| formula | space group | system | theory | remark | result |
|---|---|---|---|---|---|
| amorphous phase of La2Si2O7 | - | reaction Si-O + H2O → Si-OH + H-O of one molecule with one Si-O bond, reaction at Si in 4-fold O coordination, cleaving a representative 1.59 Å bond to O that is linked to 1 Si and 2 La at 95° and 119° to the cleaved bond | rev-vdW-DF2 on r²SCAN+rVV10 geometries | the same calculation in r2SCAN+rVV10 missed its lab check on reaction energies; a learned potential made the glass; other bonds change too; the search is unsure in glasses with a metal; the attacked bond doesn't fully break | energy of reaction from the separated gas molecule and glass, negative when energetically favored 0.69 eV |
| gas-phase reaction Mo(O)HBr3 → MoOBr2 + HBr | - | - | transition-state theory on ωB97M-V | not checked against measurements; unsure, as CCSD(T) disagrees; the program warned about an electronic state; the products need a change of spin | log10(k∞/s⁻¹) at 200 °C 7.0; log10(k∞/s⁻¹) at 300 °C 8.2; log10(k∞/s⁻¹) at 400 °C 9.0 |
| the gas-phase dissociative electron attachment e⁻ + PMe2(NHMe) → PMe(NHMe) + CH3⁻ | - | - | ωB97M-V//ωB97X-D3(BJ) | not checked against measurements | 0 K thermochemical threshold energy 2.91 eV |
| amorphous In-Ga-Zn-O (In:Ga:Zn = 1:3:2) | - | Ga atom (bonded to 5 O; 3.42 Å from the defect) at an O vacancy holding one H (charge -1; as H on metal; the missing O was bonded to 1 In, 1 Ga and 2 Zn; nearest metals Zn at 1.4 Å, Ga at 1.6 Å, Zn at 2.3 Å, In at 2.4 Å and Ga at 3.4 Å) | LAK on r²SCAN geometries | such values missed their lab check; a learned potential made the glass; it may ionize in a larger cell; metals trap two of the electrons, and in HSE06 such forms are almost never as stable as charge +1 | gallium-71 quadrupolar coupling C_Q 9.5 MHz |
| the reaction cyclo[C(CH3)(O)CHCHCHCHCH]* → PhMe* + O* on Mo(110) | - | - | r²SCAN+rVV10//rev-vdW-DF2 | the same calculation in rev-vdW-DF2 missed its lab check | forward activation barrier from the adsorbed reactant 0.14 eV |
| single Cu adatom on the W_0.75In_0.25 top layer of W(110) | - | - | DFT (PBEsol) | not checked against measurements; the added element's arrangement is assumed | adatom migration barrier for hopping in the most favourable direction 0.832 eV |
| low-density a-InGaZnO4 (ρ = 5.24 g/cm³) | - | Zn atom (bonded to 3 O and 1 H; to 4 O without the defect; 1.71 Å from the defect) at interstitial H (charge -1; as H on metal; nearest metals Zn at 1.6 Å, Zn at 1.7 Å, In at 3.3 Å, Zn at 3.4 Å and Zn at 3.4 Å) | r2SCAN meta-GGA | such values missed their lab check; a learned potential made the glass; usually not the lowest form at this charge | QCC C_Q for Zn-67 -14.4 MHz; quadrupolar asymmetry 0.54 |
| dipolar dissociation (DD) of an isolated Hf(SiH3)4 molecule by electron impact to give SiH3⁻ and isomerized Hf(SiH3)3⁺ | - | - | PBE0-D3(BJ)//ωB97X-D3(BJ) | not checked against measurements | 0 K thermochemical threshold energy 7.83 eV |
| an α-In2Se3-type monolayer of In2Se3 | - | uniform polarization reversal at fixed lattice | HSE06 on r²SCAN+rVV10 geometries | not checked against measurements; not at this method's own saddle | switching barrier 75.16 meV per 5-atom cell |
| gaseous ZrCl2(OH) | - | name: dichloro(hydroxo)zirconium | ωB97M-V//ωB97X-D3(BJ) | - | Zr 4d character of the orbital vacated on vertical ionization 69 %; Zr 5s character of the orbital vacated on vertical ionization 26 %; fraction of the vertically ionized orbital outside the occupied free-atom shells 5 %; RMS radius of the orbital vacated by vertical ionization 1.5 Å |
| isolated neutral S–Ta atom pair | - | lowest-energy state found, zero impact parameter, as a function of c.m. collision energy | scalar-relativistic MP2 | not checked against measurements; lacks spin-orbit coupling, which matters here | distance of closest approach at 1 eV 1.626 Å; distance of closest approach at 3 eV 1.582 Å; distance of closest approach at 10 eV 1.473 Å; distance of closest approach at 30 eV 1.302 Å; distance of closest approach at 300 eV 0.811 Å |
| AlN(0001), with NH2 on three in four of the top Al atoms and NH3 on the rest | - | F atom (in C5HF6O2, which has no bond to the surface; bonded to C; one of 6 alike) of reacted hexafluoroacetylacetone (enol) (split into C5HF6O2 (with no bond to the surface) and H (on N)), coverage 1.00 per nm² | HSE06 ΔSCF on r²SCAN+rVV10 geometries | its lab check passed, but had no case like this; the slab has an unscreened polarization field; the slab's own field lowers the top's lines by roughly 0.55 eV against the substrate's; other products may be lower | EB(F 1s) (adsorbate-free surface E_vac = 0, calibrated to one experimental line) 691.88 eV |
| cubic tantalum monocarbide | Fm-3m, no. 225 | glide on (001) with slip vector 1/2[110] | RPBE on r²SCAN geometries | not checked against measurements | unstable stacking energy, atoms relaxed only perpendicular to the fault plane 2223 mJ/m² |
| solid Al2(C12H18N2O2)(Me)4 (C12H18N2O2 has SMILES CC([O-])=CC(C)=NCCN=C(C)C=C(C)[O-]) | - | molecular crystal in the P-1 structure, primitive cell of 1 formula unit | rev-vdW-DF2 | this method missed its lab check on differences between like compounds | Δ_subE_ZPE -7.0 kJ/mol |
| *SiH3Cl → *SiH3 + *Cl on t-WSi2(112) (tetragonal phase, Si-terminated) | - | - | harmonic transition-state theory on r²SCAN+rVV10//rev-vdW-DF2 | the same calculation in rev-vdW-DF2 missed its lab check on barriers | log10 of the forward rate coefficient in s⁻¹ at 200 °C 8.1; log10 of the forward rate coefficient in s⁻¹ at 300 °C 8.7; log10 of the forward rate coefficient in s⁻¹ at 400 °C 9.0; log10 of the site-normalized backward rate constant in s⁻¹ at unit coverages, 300 °C -3.6; log10 of the fraction of gas-phase collisions with the surface that lead to reaction at 300 °C -3.5 |
| a-SiN:H with 20 at.% H (Si44N62H26 model) | - | reaction Si-N + H2 → Si-H + H-N of one molecule with one Si-N bond, single reaction site picked for a low TS: breaking bond 1.75 Å, first shell of attacked Si 4 N, first shell of leaving N 3 Si, angles to the bond at leaving atom 116° and 133° | PBE0-D3(BJ) on r²SCAN+rVV10 geometries | the glass is a bond-switching model | calculated electronic gap of the cell at k = 0 before the gas molecule enters 5.71 eV; calculated Γ-point band gap of the supercell in the pre-reaction complex 5.71 eV |
| splitting of SiCl2CH2CHCH2* into CH2CHCH2* and SiCl2* on the CoSi2(111) surface with silicon as the outermost layer | - | - | r²SCAN+rVV10//rev-vdW-DF2 | the same calculation in rev-vdW-DF2 missed its lab check | forward activation barrier from the adsorbed reactant 0.78 eV |
| rhombohedral lithium tantalate | R3c, no. 161 | LiNbO3-type crystal, [0001] compressive loading, cell otherwise free to relax | DFT (PBEsol) | - | compressive true stress σ_true at 0.8% compressive strain 1.78 GPa; compressive true stress σ_true at 2% compressive strain 4.44 GPa; compressive true stress σ_true at 4% compressive strain 8.87 GPa; compressive true stress σ_true at 6% compressive strain 13.3 GPa; compressive true stress σ_true at 8% compressive strain 17.6 GPa; compressive true stress σ_true at 10% compressive strain 22.1 GPa |
| bare TiN(100) slab | - | reaction RuO4 → RuO3* + O* at a full inhibitor layer of HCOOH (bound by HCOOH → CHO2* + ½ H2; 5.6 per nm²), 10 Pa gas pressure, 1.78 nm² cell | transition-state theory on optB88-vdW//r²SCAN+rVV10 | not checked against measurements; its electronic state is in doubt; the adsorbed precursor is ionized, so this holds only at about one per cell; with estimated vibrations | log10 k_fwd (k_fwd in s⁻¹, adsorbed reactant) at 250 °C 3.6 |
| gaseous TaO(NH2)3⁻ | - | doublet, anion of: triamidooxotantalum | ωB97X-D3(BJ) | the ion is at best metastable | charge on the Ta atom from Hirshfeld population analysis (HPA) 0.44 e; charge on the O atom from Hirshfeld population analysis (HPA) -0.56 e; minimum Hirshfeld fragment charge q(NH₂) of one amido ligand -0.32 e; highest Hirshfeld charge on an NH2 ligand -0.25 e; Hirshfeld spin population ρ_spin(Ta) 0.80; Hirshfeld spin population ρ_spin(O) 0.01 |
| gas-phase reaction SeH(SiMe3) → SeH + SiMe3 | - | - | a collision-limit estimate on CCSD(T)//PBE0-D3(BJ) | not checked against measurements | common logarithm of an upper bound on the high-pressure-limit rate constant in s⁻¹ at 200 °C -20.9; common logarithm of an upper bound on the high-pressure-limit rate constant in s⁻¹ at 300 °C -14.3; common logarithm of an upper bound on the high-pressure-limit rate constant in s⁻¹ at 400 °C -9.6 |
| shorted MIM capacitor with a wurtzite AlN(0001) dielectric and Mo(110) electrodes | - | 8 cation planes thick, bcc Mo strained to fit the film, abrupt single-domain model, planes counted from the interface that the polarization points away from | r²SCAN+rVV10 | not checked against measurements | average Bader charge of the cations in cation plane 7 2.39 e; average Bader charge of the cations in cation plane 8 2.15 e |
| H-covered Ge(001)-2×1, with its top layer of Si | - | reaction H* + H* → H2(g) (recombinative desorption) at the two atoms of one dimer (Si-H and Si-H), 2.56 nm² cell | transition-state theory on rev-vdW-DF2//r²SCAN+rVV10 | r2SCAN+rVV10 missed its lab check on barriers | log10 of k in 1/s for the activated step at a temperature of 300 °C -7.2; log10 of k in 1/s for the activated step at a temperature of 400 °C -4.1; log10 of k in 1/s for the activated step at a temperature of 500 °C -1.8 |
| dried amorphous SiO2 with 1.4 × 10¹⁴ free OH/cm² and strained, exposed surface Si | - | reaction O-H* + PCl3 → O-PCl2* + HCl, simulation cell cross-section 1.45 nm² | rev-vdW-DF2//r²SCAN+rVV10 | r2SCAN+rVV10 missed its lab check on barriers; one patch of a glass that a learned potential made; the slab has a lower form | reaction barrier from the adsorbed state 1.25 eV; ETS relative to the separated reactants 0.72 eV |